compound, symmetry, functional, E_form [eV/atom]
Al2HfSe5, "P63mc, #186", r2SCAN+rVV10, -1.2